Calculated properties

Task: estimate the DFT-r2SCAN result for monoclinic Ag6AtCl5 in No. 12.
Answer: mean Bader charge (Ag) 0.56 e, mean Bader charge (At) -0.22 e and mean Bader charge (Cl) -0.63 e